| Formula | Case | Method | Remark | Result |
|---|---|---|---|---|
| amorphous SiO2 with 4.1 OH/nm² | reaction O-H* + Mo(PhEt)2 → O-Mo(PhEt)(PhEt·H)* (Mo(PhEt)2 = bis(ethylbenzene)molybdenum) at a full inhibitor layer of (dimethylamino)trimethylsilane (bound by SiMe3(NMe2) + H* → SiC3H9* + C2H7N; 2.8 per nm²), less one molecule per cell,, in-plane cell area 1.45 nm², pressure of the gas 10 Pa | transition-state theory on optB88-vdW//r2SCAN+rVV10 | not checked against measurements; a spectator ligand has slipped on or left its metal; from a constrained structure, not a true saddle; one patch of a glass that a learned potential made; the slab has a lower form; with estimated vibrations | log10 of the net turnover frequency in s⁻¹ at 150 °C, neglecting competing reactions -18.0; log10 of the net turnover frequency in s⁻¹ at 250 °C, neglecting competing reactions -14.9; log10 of the net turnover frequency in s⁻¹ at 350 °C, neglecting competing reactions -13.6 |
| a-Si3N4 surface bearing 4.3 NH2 groups and 4.3 NH groups per nm² | reaction BuCCH → C6H10* (in which the surface's Si-N bond parts; BuCCH = 1-hexyne), in-plane cell area 1.16 nm², pressure of the gas 10 Pa | transition-state theory on ωB97M-V//r2SCAN+rVV10 | r2SCAN+rVV10 missed its lab check on sticking probabilities; its edge-sharing tetrahedra may be unusually reactive; one patch of a glass that a learned potential made; the slab has a lower form; with estimated vibrations | log10 of the net turnover frequency in s⁻¹ at 150 °C, neglecting competing reactions -21.0; log10 of the net turnover frequency in s⁻¹ at 250 °C, neglecting competing reactions -17.1; log10 of the net turnover frequency in s⁻¹ at 350 °C, neglecting competing reactions -14.5; log10 of the net turnover frequency in s⁻¹ at 450 °C, neglecting competing reactions -12.6 |
| clean tungsten (110) surface | reaction [S]* + Hf(NMe2)4 → NMe2* + [S]Hf(NMe2)3* (Hf(NMe2)4 = tetrakis(dimethylamido)hafnium) at a full inhibitor layer of benzenethiol (bound by PhSH → C6H5* + S* + ½ H2; 2.0 per nm²), in-plane cell area 1.48 nm², pressure of the gas 10 Pa | transition-state theory on rev-vdW-DF2//r2SCAN+rVV10 | not checked against measurements; an unconfirmed saddle; the product can fall back, so it assumes a further step that takes 1 s; with estimated vibrations | log10 of the net turnover frequency in s⁻¹ at 150 °C, neglecting competing reactions -17.4; log10 of the net turnover frequency in s⁻¹ at 250 °C, neglecting competing reactions -17.0; log10 of the net turnover frequency in s⁻¹ at 350 °C, neglecting competing reactions -17.4 |
| bare Ru(0001) | reaction [C4H9S]* + Ru(chd)(CO)3 → [C4H9S]Ru(chd)(CO)2* + CO (Ru(chd)(CO)3 = tricarbonyl(1,3-cyclohexadiene)ruthenium) at a full inhibitor layer of butanethiol (bound by BuSH → C4H9S* + ½ H2; 5.7 per nm²), 1.57 nm² cell, gas at 10 Pa | transition-state theory on rev-vdW-DF2//r2SCAN+rVV10 | not checked against measurements; from a constrained structure, not a true saddle; the final products' energy is unknown; with estimated vibrations | log10 of the net turnover frequency in s⁻¹ at 150 °C, neglecting competing reactions -79.4; log10 of the net turnover frequency in s⁻¹ at 250 °C, neglecting competing reactions -65.0; log10 of the net turnover frequency in s⁻¹ at 350 °C, neglecting competing reactions -55.2 |
| amorphous Al2O3 with 7.2 OH per nm² | reaction O-H* + CoCp(CO)2 → O-Co(CO)2* + CpH (CoCp(CO)2 = dicarbonyl(cyclopentadienyl)cobalt), 1.11 nm² cell, gas at 10 Pa | transition-state theory on rev-vdW-DF2//r2SCAN+rVV10 | this method missed its lab check on sticking probabilities; includes a surface proton's move; one patch of a glass that a learned potential made; the slab has a lower form | log10 of the net turnover frequency in s⁻¹ at 150 °C, neglecting competing reactions -8.8; log10 of the net turnover frequency in s⁻¹ at 250 °C, neglecting competing reactions -7.3; log10 of the net turnover frequency in s⁻¹ at 350 °C, neglecting competing reactions -6.3; log10 of the net turnover frequency in s⁻¹ at 450 °C, neglecting competing reactions -5.6 |
| amorphous HfO2 with 6.7 OH/nm² | reaction O-H* + Hf(MeCp)2Me2 → O-Hf(MeCp)Me2* + MeCpH (Hf(MeCp)2Me2 = dimethylbis(methylcyclopentadienyl)hafnium) at a full inhibitor layer of bis(dimethylamino)dimethylsilane (bound by SiMe2(NMe2)2 + H* → SiC4H12N* + C2H7N; 1.7 per nm²), in-plane cell area 1.19 nm², pressure of the gas 10 Pa | transition-state theory on optB88-vdW//r2SCAN+rVV10 | not checked against measurements; a higher saddle may lie on the way; a surface atom is drawn up, over an unknown barrier; an unconfirmed saddle; crowded by its periodic images; one patch of a glass that a learned potential made; with estimated vibrations | log10 of the net turnover frequency in s⁻¹ at 150 °C, neglecting competing reactions -27.8; log10 of the net turnover frequency in s⁻¹ at 250 °C, neglecting competing reactions -23.0; log10 of the net turnover frequency in s⁻¹ at 350 °C, neglecting competing reactions -19.7 |
| hydroxylated rutile SnO2(110), with 4.7 terminal OH and 4.7 bridging OH per nm² | reaction O-H* + SiMe3(NMe2) → O-SiMe3* + HNMe2 (SiMe3(NMe2) = (dimethylamino)trimethylsilane), in-plane cell area 1.29 nm², pressure of the gas 10 Pa | transition-state theory on HSE06-D3(BJ)//r2SCAN+rVV10 | r2SCAN+rVV10 missed its lab check on sticking probabilities; a lower path may exist; a lower, reacted state exists; sensitive to the slab's thickness | log10 of the net turnover frequency in s⁻¹ at 150 °C, neglecting competing reactions -3.0; log10 of the net turnover frequency in s⁻¹ at 250 °C, neglecting competing reactions -2.9; log10 of the net turnover frequency in s⁻¹ at 350 °C, neglecting competing reactions -2.8; log10 of the net turnover frequency in s⁻¹ at 450 °C, neglecting competing reactions -2.7 |
| bare Mo(110) | reaction MoO2Cl2 → MoO2Cl* + Cl* at a full inhibitor layer of benzaldehyde (bound by benzaldehyde → C7H5O* + ½ H2; 2.0 per nm²), less one molecule per cell,, 1.54 nm² cell, gas at 10 Pa | transition-state theory on optB88-vdW//r2SCAN+rVV10 | not checked against measurements; an upper limit; with estimated vibrations | log10 of the net turnover frequency in s⁻¹ at 250 °C, neglecting competing reactions 4.2; log10 of the net turnover frequency in s⁻¹ at 400 °C, neglecting competing reactions 4.2; log10 of the net turnover frequency in s⁻¹ at 550 °C, neglecting competing reactions 4.1 |
| bare TiN(100) | reaction MoCl5 → MoCl4* + Cl* at a full inhibitor layer of bis(dimethylamino)dimethylsilane (bound by SiMe2(NMe2)2 → SiC4H12N* + C2H6N*; 1.1 per nm²), less one molecule per cell,, 1.78 nm² cell, gas at 10 Pa | transition-state theory on optB88-vdW//r2SCAN+rVV10 | not checked against measurements; the product can fall back, so it assumes a further step that takes 1 s; with estimated vibrations | log10 of the net turnover frequency in s⁻¹ at 250 °C, neglecting competing reactions 3.0; log10 of the net turnover frequency in s⁻¹ at 400 °C, neglecting competing reactions 2.5; log10 of the net turnover frequency in s⁻¹ at 550 °C, neglecting competing reactions 2.1 |